According to DFT (r2SCAN), RbCr$_{2}$RhO$_{8}$ in C2/m has a ⟨V$_{Bader}$⟩(Rb) of 26.1 Å3, a ⟨V$_{Bader}$⟩(Cr) of 7.5 Å3, a ⟨V$_{Bader}$⟩(Rh) of 11.1 Å3 and a ⟨V$_{Bader}$⟩(O) of 15.9 Å3.

According to DFT (r2SCAN), Mo2NiP3 in C2/m has an average partial charge on molybdenum by Bader partitioning of 0.90 e, an average partial charge on nickel by Bader partitioning of 0.20 e and an average partial charge on phosphorus by Bader partitioning of -0.67 e.

At the DFT (r2SCAN) level, EuPt$_{2}$Si$_{2}$ in P4/nmm shows a largest spin magnetic moment in an atom-centered sphere of 6.70 Bohr magnetons.

At the DFT (r2SCAN) level, SrPd$_{2}$AsP in I4mm shows an atomic volume of 18.7 Å^3/atom.

According to DFT (r2SCAN), TiCr3Ni12 in P4/mmm has a worst-axis resistivity scaling figure of merit ρ$_{0}$ × λ of 27.6 ×10⁻¹⁶ Ω m² and a degree of transport spin polarisation of 18 %.

At the r²SCAN shifted to the HSE06 gap level, Rb2TlIrO4 in I-4m2 shows a theoretical optical absorption onset relative to E$_{g}$ of 0.52 eV, a direct absorption onset at α = 10 μm⁻¹ of 1.87 eV, a direct absorption coefficient at 589 nm of 4.9 per μm and a η$_{max}$ of an ideal 0.5 μm thick solar cell (direct transitions only) of 10.8 %.

According to DFT (r2SCAN), La$_{3}$Co$_{7}$Al$_{2}$ in R$\bar{3}$m has a Drude plasma energy ħΩ_p of 1.84 eV, a v$_{F}$,rms of 1.98 ×10⁵ m/s, a product of electrical resistivity ρ and carrier mean free path λ of 31.0 ×10⁻¹⁶ Ω m², a smallest intraband plasma frequency of 1.74 eV, an ω$_{p}$,max of 2.04 eV and a ρ × λ (best axis) of 26.6 ×10⁻¹⁶ Ω m².

According to DFT (r2SCAN), CsRb$_{2}$CdF$_{6}$ in P$\bar{1}$ has a local magnetic moment on Cd of 0.19 Bohr magnetons.